DFT results

With r2SCAN, we obtain for MgSn₂Bi₂ [Cmc2₁, #36] (lattice parameters set to MgSn₂Sb₂ values) a calculated band gap of 0.00 eV.
With r2SCAN, we obtain for Ba2Nb2O7 [C2/m] a lattice constant a of 8.001 Å, a lattice constant b of 10.50 Å, a lattice constant c of 5.454 Å, a density of 4.234 g/cm³, a mean distance to the nearest neighbour of 1.992 Å and a β of the conventional cell of 101.4 °.
Calculations on Cs₂ScLuS₄ [P3̄m1, #164] with r2SCAN+D3(BJ)-ATM yield a volume of 26.5 Å³/atom.
Calculations on WZrSi2 [P21/m] with PET-OMat-S (machine-learned potential) (remark: without LO-TO splitting) yield a highest zone-center phonon of 431 cm-1.
Calculations on WRh₃Al₄ [Pmmm, #47] with optB88-vdW yield a volume of 14.2 Å³/atom.
Calculations on CdSc₃Ag₂ [P4/mmm, #123] with PET-MAD-S 1.6 (machine-learned potential) (remark: without LO-TO splitting) yield a highest zone-center phonon of 205 cm-1.
With r2SCAN, we obtain for Ti2Co [I4/mmm] (at 4 GPa) (remark: without LO-TO splitting) a highest zone-center phonon of 354 cm-1.
Calculations on NaAcSbH [P6̄m2, #187] (under uniaxial strain of -1% in the [0001] direction) with r2SCAN yield an energy relative to the unstrained cell of 0.631 meV/atom and a uniaxial stress, positive in tension of -0.857 GPa.